Calculated properties

Compound	Space group	System	Functional	Remark	Isotropic ¹⁷⁷Hf hyperfine coupling a [MHz]	Axial ¹⁷⁷Hf hyperfine coupling b (A∥ = a + 2b) [MHz]
ferroelectric orthorhombic HfO$_{2}$	-	silicon at the hafnium position adjacent to a vacant oxygen site, charge +1, spin 1/2, on the O site with 4 Hf at a mean 2.18 Å, about C1 symmetry, nucleus: Hf with 7 O at 2.06 to 2.24 Å, 3.77 Å from the atom with the most spin	DD-PBE0 on HSE06 geometries	hardly checked against measurements for such a metal; the electron may be partly the host's own; the orbital term is left out, and may be large; the isotropic part lacks core polarization	13.0	0.54
ordered Hf$_{0.5}$Zr$_{0.5}$O$_{2}$	Pc, No. 7	silicon at the hafnium position adjacent to a vacant oxygen site, polar orthorhombic phase, Hf and Zr in alternate (001) planes, charge -1, spin 1/2, on the O site with 2 Hf and 1 Zr at a mean 2.11 Å, about C1 symmetry, nucleus: Hf with 6 O at 2.01 to 2.28 Å, 3.29 Å from the atom with the most spin	PBEsol on HSE06 geometries	the isotropic part lacks core polarization	22.5	2.74